Calculated properties

Crystal	Symmetry	Method	Remark	Result
SnZnSe2	P63mc	rev-vdW-DF2	without LO-TO splitting	highest Γ-point phonon frequency 225 cm-1
Ga6AlSb7	I-4m2	PET-OMat-S (machine-learned potential)	-	GH 29.61 GPa; E_VRH 73.17 GPa; C11 90.34 GPa; C12 15.98 GPa; C13 32.22 GPa; C33 73.59 GPa
ordered W0.5Mo0.5Se2	P-6m2	PBEsol+DMFT	-	largest long-lived d-shell local moment in the paramagnetic state 0.027 Bohr magnetons; largest instantaneous d-shell magnetic moment 1.756 Bohr magnetons
MgAu2GeS2Se2	C2	PBEsol	doubtful	conduction-band effective mass 0.52 mₑ
Zr6ZnSn	Pm-3	PBEsol	-	νH 0.278; polycrystalline longitudinal elastic wave velocity vl 4.997 km s⁻¹; isotropic aggregate VS 2.770 km s⁻¹; elastic-constant Debye temperature TD 334.0 K
V2AlZn2	P1	HISS	-	density of states within about 0.4 eV of the Fermi energy 0.262 states/eV per atom
ZrWSn2Se6S2	C2/m	HSE06	-	density of states within about 0.4 eV of the Fermi energy 0.310 states/eV per atom
RbLiCdTe2	I-4m2	PBEsol	-	static εr 11.7